low quartz (silica), C-Cu pair (C_{O}–Cu_{i}), charge +1, spin 1, about C1 symmetry, nucleus: Cu with 1 C at 1.90 Å and 3 O at 2.05 to 2.11 Å, part of the defect, 1.9 Å from the atom with the most spin | DD-PBE0 on HSE06 geometries (remark: transition-metal guests' couplings missed their lab check; the ground state is unsure; the orbital term is left out, and may be large) | ⁶³Cu anisotropic hyperfine constant b (A∥ = a + 2b): 106 MHz
InGaZnO4 (IGZO) [P2/m], gallium–oxygen divacancy (VGa–VO), with its cations ordered, in its lowest form at each charge | HSE06 (remark: not checked against measurements) | min eig(P_ij), elastic dipole tensor, q = -1, E_F − E_VBM = 0 (positive for expansion): -0.6 eV | middle eigenvalue of the elastic dipole tensor, charge state -1, E_F at the valence band maximum (positive for lattice expansion): 7.9 eV | maximum principal elastic dipole, charge -1, E_F − E_VBM = 0 (positive for expansion): 9.9 eV